compound & space group & theory & remark & magnetic moment per atom [μB per atom] & experiment \\
\hline
cubic PaNaO3 & No. 204 & r2SCAN & - & 0.00 & - \\
MgMnF4 & P21/c & r2SCAN+U+rVV10 & - & 0.00 & - \\
monoclinic As4O2S3 & No. 11 & r2SCAN+D4 & - & 0.00 & - \\
orthorhombic VNaSi2O6 & No. 60 & r2SCAN+U & - & 0.00 & - \\
inverse spinel Fe2CuO4 & No. 74 & HSE06 & - & 0.14 & Fe2CuO4 (phase not stated): saturation moment per atom 0.186 μB (0 K, annealed at 360 °C) \\
orthorhombic CrAlCoO4 & No. 74 & r2SCAN+U & - & 0.00 & - \\
cubic ZrRu2Ge & No. 225 & PBE & - & 0.00 & - \\
rhombohedral Ni3CdO6 & No. 146 & r2SCAN+U & - & 0.20 & - \\
monoclinic V4AlLiO6 & No. 5 & r2SCAN+U & - & 0.00 & - \\
Hf2CoCuGa2 & P3m1 & r2SCAN & - & 0.00 & - \\
tetragonal Ga3Ni2Co2Mg & No. 123 & r2SCAN & - & 0.00 & - \\
orthorhombic VScAgSe4 & No. 74 & r2SCAN+rVV10 & - & 0.17 & - \\
Na2UF8 & I4/mmm & r2SCAN+U & - & 0.00 & - \\
orthorhombic Ta2HgSe4 & No. 44 & r2SCAN+rVV10 & - & 0.00 & - \\
RaCeF6 & R-3m & r2SCAN & - & 0.00 & - \\
triclinic HfLiI4 & No. 2 & r2SCAN+rVV10 & - & 0.00 & - \\
V7B6S6 & P-31m & PBE & - & 0.11 & - \\
triclinic TiCs2SiS5 & No. 2 & r2SCAN+rVV10 & - & 0.00 & - \\
tetragonal HfK2Cl6 & No. 128 & PBE & - & 0.00 & - \\
monoclinic Mn3WB4 & No. 6 & r2SCAN & - & 0.90 & - \\
perovskite FeCeO3 & - & r2SCAN & - & 0.00 & - \\
MnCoP2 & Pmc21 & r2SCAN & - & 0.00 & - \\
DyMgRhPb & F-43m & r2SCAN & 4f moments left out & 0.00 & - \\
tetragonal Cu2LaGe2 & No. 139 & PBE & - & 0.00 & - \\
monoclinic MnVO5P & No. 15 & r2SCAN+U & - & 0.00 & - \\
tetragonal Al3ZnLiP4 & No. 111 & r2SCANh & - & 0.00 & - \\
trigonal VF2 & No. 164 & r2SCAN+rVV10 & - & 0.00 & - \\
BaGa2SnS6 & P1 & HSEsol & - & 0.00 & - \\
Ag2SnSiSe4 & I222 & r2SCAN+rVV10 & - & 0.00 & - \\
orthorhombic AgCNO & No. 63 & optB86b-vdW & - & 0.00 & - \\
cubic OsCoZr2 & No. 225 & r2SCAN & - & 0.28 & - \\
tetragonal EuCaAs & No. 139 & r2SCAN & - & 0.00 & - \\